[In(CN)(H2O)5]2+ in water (octahedral, singlet, ligand bound by 1 C; ligand, in any protonation state: cyanide) was studied in ωB97M-V/SMD//B3LYP-D4 with no outer waters, where its HOMO energy equals -12.198 eV, its LUMO energy (may be a diffuse state) equals 0.052 eV, its continuum solvation energy equals -1059.3 kJ/mol and its dipole moment (about the center of mass) equals 17.38 D.
Within ωB97M-V/SMD//B3LYP-D4 with no outer waters, the [Ge(C2H4NO2)2(OH)4]²⁻ anion in water (octahedral, singlet, ligand bound by 2 amine N; ligand, in any protonation state: glycinate) is found to have a HOMO energy of -9.497 eV, a LUMO energy (may be a diffuse state) of 0.812 eV, a continuum solvation energy of -827.1 kJ/mol and a dipole moment (about the center of mass) of 22.31 D.
the [MoO3(C6H5O3)(OH)]²⁻ anion in water (distorted octahedral, singlet, ligand bound by 1 carbonyl O and 1 phenolic O; ligand, in any protonation state: maltolate) was studied in ωB97M-V/SMD//B3LYP-D4 with no outer waters, where its HOMO energy equals -7.941 eV, its LUMO energy (may be a diffuse state) equals 0.762 eV, its continuum solvation energy equals -938.2 kJ/mol and its dipole moment (about the center of mass) equals 23.16 D.
the [Ge(C4H3O5)(OH)3]²⁻ anion in water (trigonal bipyramidal, singlet, ligand bound by 1 alcohol O and 1 carboxyl O; ligand, in any protonation state: L-malate) was studied in ωB97M-V/SMD//B3LYP-D4 with no outer waters, where its HOMO energy equals -9.545 eV, its LUMO energy (may be a diffuse state) equals 0.842 eV, its continuum solvation energy equals -790.9 kJ/mol and its dipole moment (about the center of mass) equals 8.78 D.
[La(C2H5O7P2)(H2O)5] in water (distorted dodecahedral, singlet, ligand bound by 3 phosphoryl O, protonated at alcohol O and phosphoryl O; ligand, in any protonation state: 1-hydroxyethane-1,1-diphosphonate) was studied in ωB97M-V/SMD//B3LYP-D4 with no outer waters, where its HOMO energy equals -9.272 eV, its LUMO energy (may be a diffuse state) equals 0.370 eV, its continuum solvation energy equals -478.7 kJ/mol and its dipole moment equals 33.92 D.
Within ωB97M-V/SMD//B3LYP-D4 with no outer waters, [B(C6H5O7)(OH)]⁻ dissolved in water (tetrahedral, singlet, ligand bound by 1 alcohol O and 2 carboxyl O, protonated at carboxyl O; ligand, in any protonation state: citrate) is found to have a HOMO energy of -10.137 eV, a LUMO energy (may be a diffuse state) of 0.786 eV, a continuum solvation energy of -240.5 kJ/mol and a dipole moment (about the center of mass) of 5.20 D.
Within ωB97M-V/SMD//B3LYP-D4 with no outer waters, [Bi(C6H4O7)(H2O)3]⁻ dissolved in water (distorted pentagonal pyramidal, singlet, ligand bound by 1 alcohol O and 2 carboxyl O; ligand, in any protonation state: citrate) is found to have a HOMO energy of -9.439 eV, a LUMO energy (may be a diffuse state) of 0.747 eV, a continuum solvation energy of -467.3 kJ/mol and a dipole moment (about the center of mass) of 28.53 D.